Crystal & Space group & System & Functional & Remark & Result \\
\hline
wurtzite aluminum nitride & #186 & $\mathrm{N_{i}}$-$\mathrm{Zr_{Al}}$ associate, charge -2, Cs symmetry, local vibrational mode: the 2nd highest of 3, mostly of atoms other than the defect's N & DFT (r2SCAN) & - & harmonic wavenumber 1032 cm-1; harmonic wavenumber (72-site cell, one k-point) 1023 cm-1; harmonic wavenumber (¹⁵N in place of ¹⁴N at the defect's N) 1029 cm-1; harmonic wavenumber (¹⁵N in place of ¹⁴N at an N 2.31 Å from the defect's N) 1005 cm-1 \\
rutile stannic oxide & - & $\mathrm{H_{i}}$-$\mathrm{Zn_{Sn}}$ associate, charge -1, C1 symmetry, local vibrational mode: the highest of 2, mainly a stretch of O-H & HSE06 at r²SCAN's lattice & rough, as the stretch pulls hard on its neighbours & harmonic wavenumber 3514 cm-1 \\
α-cristobalite SiO$_2$(101) surface with 4.9 single silanol groups per nm² & - & band of the bend of OH bonded to Si (mixed with the Si-O stretch of OH bonded to Si; motion of the slab's own bonds; 5 modes per cell) at the reacting site after the step O-HfCl3* + Me2NNH2 → O-HfCl2(NHNMe2)* + HCl (earlier: HfCl4 binds at O-H and loses Cl as HCl), A$_{cell}$ = 1.6 nm² & DFT-PBEsol & such values missed their lab check in r2SCAN+rVV10; the product may have lower forms & harmonic wavenumber (intensity-weighted mean) 858 cm-1 \\
2H-molybdenum(IV) sulfide & - & $\mathrm{O_{S}}$-$\mathrm{Cl_{S}}$ associate, 2H polytype, at the measured lattice, charge +1, C3v symmetry, local vibrational mode: the highest of 3 & DFT-PBEsol & - & harmonic wavenumber 520 cm-1 \\
silicon (100)-(2×1) surface with one OH group and one hydrogen atom per dimer and the groups lined up on one side of the row & - & band of the bend of SiH bonded to three Si (2 modes per cell) at the reacting site before the step O-H* + O-HfCl3* → (O)2HfCl2* + HCl (earlier: HfCl4 binds at O-H and loses Cl as HCl), A$_{cell}$ = 1.2 nm² & rev-vdW-DF2 & - & harmonic wavenumber (intensity-weighted mean) 584 cm-1 \\
β-Si$_3$N$_4$(0001) functionalized with NH$_2$ at 6.0/nm² and NH at 6.0/nm² & - & band of the free N-H stretch of hydrogen-bonded NH2 bonded to Si (one mode per cell) at the reacting site after the step N-HfCl2(NH2)* + NH3 → N-HfCl(NH2)2* + HCl (earlier: HfCl4 binds at N-H and loses Cl as HCl, then NH3 replaces the grafted group's Cl with NH2, releasing HCl), A$_{cell}$ = 1.5 nm² & rev-vdW-DF2 & such values missed their lab check in r2SCAN+rVV10; the product may have lower forms & harmonic wavenumber 3444 cm-1 \\
saturated GaAs(110) with one Ga–OH bond per topmost Ga and one As–H bond per topmost As & - & band of the rock of CH3 bonded to Si (the 3rd highest in wavenumber of 3 such; one mode per cell) at the reacting site after the step O-H* + SiMe3(NMe2) → O-SiMe3* + HNMe2, A$_{cell}$ = 1.4 nm² & r²SCAN+rVV10 & the product may have lower forms & harmonic wavenumber 671 cm-1; harmonic wavenumber with D in place of H 503 cm-1 \\
2H-WS2 & P63/mmc & Ta on W's site next to interstitial H, 2H polytype, at the measured lattice, charge 0, C2v symmetry, local vibrational mode: the highest of 4 & DFT (r2SCAN) & - & harmonic wavenumber 1628 cm-1; harmonic wavenumber (D in place of the defect's H) 1154 cm-1 \\
cubic Y2O3 & Ia-3 & Ge on Y's site next to N on O's site, charge +1, C1 symmetry, local vibrational mode: the 2nd highest of 4, mainly a stretch of Ge-N & HSE06 at r²SCAN's lattice & its lab check passed, but had no case like this & harmonic wavenumber 661 cm-1 \\
clean Ru(0001) surface & - & band of the skeletal bend at O bonded to C and two Ru (mixed with the Ru-C stretch of CH2 bonded to O and Ru; one mode per cell) at the reacting site after the step OMe* → H2C=O* + H* (earlier: OMe is adsorbed alone), A$_{cell}$ = 1.0 nm² & rev-vdW-DF2 & such values missed their lab check in r2SCAN+rVV10; the product may have lower forms & harmonic wavenumber 485 cm-1 \\
clean Mo(110) surface & - & band of the rock of CH3 bonded to Al and Mo (the higher in wavenumber of 2 such; one mode per cell) at the reacting site after the step AlHMe2 → AlMe2* + H*, A$_{cell}$ = 1.1 nm² & DFT-PBEsol & such values missed their lab check in r2SCAN+rVV10; the product may have lower forms & harmonic wavenumber 618 cm-1 \\
wurtzite gallium(III) nitride & #186 & $\mathrm{N_{i}}$-$\mathrm{B_{Ga}}$ associate, charge +1, Cs symmetry, local vibrational mode: the highest of 8, mainly a stretch of N-N & DFT (r2SCAN) & - & harmonic wavenumber 1467 cm-1; harmonic wavenumber (¹⁵N in place of ¹⁴N at the defect's N) 1441 cm-1; harmonic wavenumber (¹⁵N in place of ¹⁴N at an N 1.27 Å from the defect's N) 1443 cm-1 \\
aminated monoclinic HfO2(001), with 3.8 bridging NH2 and 3.8 bridging OH per nm² & - & band of the symmetric N-H stretch of NH2 bonded to two Hf (one mode per cell) at the reacting site before the step N-H* + SiMe3(NMe2) → N-SiMe3* + HNMe2, 1.1 nm² cell & rev-vdW-DF2 & such values missed their lab check in r2SCAN+rVV10 & harmonic wavenumber 3378 cm-1 \\
sphalerite zinc telluride & - & point defect $\mathrm{P_{Te}}$, charge -1, Td symmetry, local vibrational mode: the highest of 2, 3-fold degenerate & DFT (r2SCAN) & - & harmonic wavenumber 343 cm-1; harmonic wavenumber (64-site cell, one k-point) 342 cm-1 \\
clean Si$_{0.5}$Ge$_{0.5}$(001)(2×1) & - & band of the antisymmetric Si-H stretch of SiH2 bonded to two Si (one mode per cell) at the reacting site after the step Si2H6(g) → Si2H5* + H* (at the two atoms of one dimer (bare Si and bare Si)), A$_{cell}$ = 2.5 nm² & DFT-PBEsol & the product may have lower forms & harmonic wavenumber 2131 cm-1 \\
clean Ir(111) surface & - & band of the bend of CH bonded to two C and Co (the 5th highest in wavenumber of 6 such; 2 modes per cell) at the reacting site after the step CoCp(CO)2 → Co(C5H5)(CO)* + CO*, A$_{cell}$ = 1.0 nm² & DFT-PBEsol & such values missed their lab check in r2SCAN+rVV10; the product may have lower forms & harmonic wavenumber (intensity-weighted mean) 914 cm-1 \\